Crystal & Space group & Case & Theory & Theoretical smallest direct gap [eV] \\
\hline
tetragonal InB$_{2}$N$_{2}$P & I-4m2, No. 119 & - & r2SCAN & 0.294 \\
rhombohedral MgGeSe$_{2}$ & R-3m, No. 166 & - & WC & 0.957 \\
trigonal ScInAlN$_{3}$ & P3m1, No. 156 & - & HSE06 & 3.498 \\
cubic Ba$_{2}$ZrTiO$_{6}$ & Fm-3m, No. 225 & +1.5% uniaxial deformation along [111], cell otherwise fixed & PBEsol & 2.316 \\